DFT results

## In3Te4 (#166), Cd_In (site 1 of 2), substitution level 1/12
r2SCAN+D3(BJ) results
remark: doubtful
N(E) within ~0.4 eV of EF: 0.207 states/eV per atom

## PdTl2 (#140), Li_Pd, substitution level 1/8
r2SCAN+SOC results
N(E) within ~0.4 eV of EF: 0.397 states/eV per atom

## Ti3VO6 (#6), neutral Va_Ti (site 2 of 3), 30-site supercell
DFT-r2SCAN results
N(E) within ~0.4 eV of EF: 0.287 states/eV per atom
near-EF spin polarization: -16.91 %
M_tot per cell: 4.99 Bohr magnetons
largest atomic spin magnetic moment: 1.972 Bohr magnetons

## Mg3Ni2Ga (Fd-3m), Ge substituting for Ga, 1 in 4
DFT-PBEsol results
N(E) within ~0.4 eV of EF: 0.445 states/eV per atom

## ScPd4CuGa2 (#123), neutral V_Cu, 32-site supercell
DFT-PBEsol results
N(E) within ~0.4 eV of EF: 0.508 states/eV per atom

## PdNiGe (#129)
DFT-HSE06 results
N(E) within ~0.4 eV of EF: 0.142 states/eV per atom

## Ni2Au3CuSn6 (#164), neutral Cu_Sn (site 2 of 3), 36-site supercell
DFT-r2SCAN results
N(E) within ~0.4 eV of EF: 0.384 states/eV per atom

## Ca3Pt4Ga4 (#121)
SG4 results
N(E) within ~0.4 eV of EF: 0.336 states/eV per atom

## Pt6AuSn (P4/mmm)
r2SCAN+SOC results
N(E) within ~0.4 eV of EF: 0.817 states/eV per atom

## Sc6InGa5 (Immm)
AM05 results
N(E) within ~0.4 eV of EF: 0.617 states/eV per atom

## K2BaPtO4 (I-4m2), Bi substituting for Pt, 1 in 4
LAK results
N(E) within ~0.4 eV of EF: 0.791 states/eV per atom

## Fe2CoGaC (#10), Hg_Ga, substitution level 1/6
DFT-HSE06 results
remark: doubtful: the cell isn't fully relaxed
N(E) within ~0.4 eV of EF: 0.257 states/eV per atom
near-EF spin polarization: 6.52 %
M_tot per cell: 41.34 Bohr magnetons
largest atomic spin magnetic moment: 2.820 Bohr magnetons

## HfNbV2C4 (#160)
rev-vdW-DF2 results
N(E) within ~0.4 eV of EF: 0.415 states/eV per atom

## LiRuO3 (#167), Ca_Li, substitution level 1/8
DFT-PBEsol results
remark: doubtful: a missing or small moment may come from starting with too little spin, or none
N(E) within ~0.4 eV of EF: 0.624 states/eV per atom

## NbMo3 (#71)
r2SCAN+SOC results
N(E) within ~0.4 eV of EF: 0.493 states/eV per atom

## Zr2Si (I4/mcm), Ag substituting for Si, 1 in 8
DFT-r2SCAN results
N(E) within ~0.4 eV of EF: 0.652 states/eV per atom